First-principles data

C20H22F4O6S2 (C2) by r2SCAN+rVV10 shifted to the HSE06 gap → onset of direct absorption at 1 per μm 5.26 eV, theoretical onset above band gap 0.03 eV, onset of direct absorption at 10 per μm 5.27 eV, direct absorption at 589 nm 0.00 per μm, efficiency of an ideal solar cell 0.5 μm thick by direct absorption 0.0 %
calcium copper scandium selenide (CaCuScSe3) (Cmcm) by r2SCAN with spin–orbit coupling → valence spin splitting 0.00 meV, valence spin splitting coefficient α 0.00 eV Å, conduction spin splitting 0.00 meV, conduction spin splitting coefficient α 0.00 eV Å
Mn2CaSr3O5S2 (I-4m2) by r²SCAN → quadrupole coupling size (Mn) 46.1 MHz, highest NQR line (Mn) 13.8 MHz, field gradient Vzz (S) 2.06 ×10²¹ V/m², field gradient's asymmetry (S) 0.09, quadrupole coupling size (S) 3.46 MHz, highest NQR line (S) 1.73 MHz
Sr2OSe (P4/nmm) by r2SCAN+rVV10 → electron density of states mass 0.51 m_e, effective density of conduction states at 300 K 9e+18 per cm³, distance to the next conduction band 0.38 eV, hole mass 1.1 m_e, hole density of states mass 4.5 m_e, effective density of valence states at 300 K 2.4e+20 per cm³